Q: What does PET-OMat-S (machine-learned potential) give for IrNiSi2 (Pmc21)?
A: The formation energy is -0.58 eV per atom.